Ba2NHI2 (space group P21/c, no. 14) by r2SCAN+rVV10 → magnetic moment per atom 0.0 μB per atom
Cd6Nb6O19Se2 (space group I-42d, no. 122) by r2SCAN meta-GGA → magnetic moment per atom 0.0 μB per atom